DFT results

crystal	case	functional	remark	result
Ti_6/α-cristobalite SiO₂(101) with 4.9 single Si–OH groups per nm²	most stable cluster geometry obtained, surface reaction not included	rev-vdW-DF2	the same calculation in r2SCAN+rVV10 missed its lab check; may include a change of the surface itself; rests on an intact structure that is metastable against reacting with the surface; the program warned about an electronic state	energy to detach one atom as an isolated adatom 2.59 eV
polar dissociation of an isolated CF₂BrCF₂Br molecule to CF₂BrCFBr⁺ and F⁻ by electron impact	parent molecule: 1,2-dibromotetrafluoroethane	PBE0-D3(BJ)//ωB97X-D3(BJ)	not checked against measurements	thermochemical threshold energy at 0 K 9.95 eV
bare amorphous HfO2	HfCl4 adsorbed, 1.19 nm² cell	optB88-vdW//r2SCAN+rVV10	not checked against measurements; one patch of a glass that a learned potential made; the adsorbed molecule has a nearly broken bond	molecular adsorption energy (negative if bound) -3.41 eV
the gas-phase dissociative ionization e⁻ + WFCl → WCl⁺ + F + 2 e⁻	-	B2GP-PLYP-D3(BJ)//ωB97X-D3(BJ)	not checked against measurements; a ground state's spin is unsure	thermochemical threshold energy at 0 K 14.00 eV